Simulation summary

Formula & System & Theory & Remark & Quadrupole coupling C_Q of ¹⁷O [MHz] & Field-gradient asymmetry η \\
\hline
amorphous InGaZnO4 with a low mass density of 5.53 g cm⁻³ & O atom (bonded to 1 Ga and 3 Zn; to 2 Ga and 2 Zn without the defect; 2.93 Å from the defect) at an O vacancy holding one H (charge -1; as H on metal; the missing O was bonded to 1 In and 2 Zn; nearest metals Zn at 1.2 Å, In at 1.9 Å, Zn at 2.1 Å, Ga at 3.1 Å and Zn at 3.7 Å) & DFT (r2SCAN) & such values missed their lab check; a learned potential made the glass; metals trap two of the electrons, and in HSE06 such forms are almost never as stable as charge +1; includes a lasting rearrangement of the glass & 2.31 & 0.66 \\